Calculated properties

When bis(ethylcyclopentadienyl)ruthenium adsorbed on a full inhibitor layer of benzoic acid (bound by PhCOOH + OH* → C7H5O2* + H2O; 0.7 per nm²) on methylated amorphous SiO₂ as a model for SiOCH, with 2.8 Si–CH₃ nm⁻² and 1.4 OH nm⁻² (A = 1.45 nm², P = 10 Pa) is calculated with transition-state theory on r2SCAN+rVV10 (remark: not checked against measurements; one patch of a glass that a learned potential made; the slab may have a lower form; with estimated vibrations), the base-10 logarithm of the equilibrium fractional coverage of the intact adsorbate at 250 °C, without reactions is -7.5.

We ran transition-state theory on optB88-vdW//r2SCAN+rVV10 on MoCl5 adsorbed on a full inhibitor layer of benzenethiol (bound by PhSH + NH2* → C6H5S* + NH3; 3.4 per nm²), less one molecule per cell, on a-Si₃N₄ with 4.3 NH₂/nm² and 4.3 NH/nm² (A = 1.16 nm², P = 10 Pa) (remark: not checked against measurements; one patch of a glass that a learned potential made; the slab has a lower form; with estimated vibrations) and found that its base-10 logarithm of the equilibrium fractional coverage of the intact adsorbate at 400 °C, without reactions is -4.9.

We ran transition-state theory on r2SCAN+rVV10 on H2 adsorbed on Ru(0001) surface covered by a quarter monolayer of oxygen on hcp sites in a (2×2) pattern (A = 1.01 nm², P = 10 Pa) (remark: not checked against measurements) and found that its base-10 logarithm of the equilibrium fractional coverage of the intact adsorbate at 250 °C, without reactions is -3.5.

We ran transition-state theory on optB88-vdW//r2SCAN+rVV10 on tetrakis(dimethylamido)hafnium adsorbed on a full inhibitor layer of CF3COOH (bound by CF3COOH → C2OF3* + O* + ½ H2; 3.4 per nm²), less one molecule per cell, on clean W(110) (A = 1.48 nm², P = 10 Pa) (remark: not checked against measurements; the adsorbed precursor is ionized, so this holds only at about one per cell; with estimated vibrations) and found that its base-10 logarithm of the equilibrium fractional coverage of the intact adsorbate at 250 °C, without reactions is -0.3.

When tricarbonyl(1,3-cyclohexadiene)ruthenium adsorbed on a full inhibitor layer of butanethiol (bound by BuSH → C4H9S* + ½ H2; 5.6 per nm²) on clean TiN(100) (A = 1.78 nm², P = 10 Pa) is calculated with transition-state theory on r2SCAN+rVV10 (remark: not checked against measurements; its electronic state is in doubt; the reference layer relaxed to a lower form; with estimated vibrations), the base-10 logarithm of the equilibrium fractional coverage of the intact adsorbate at 250 °C, without reactions is -11.0.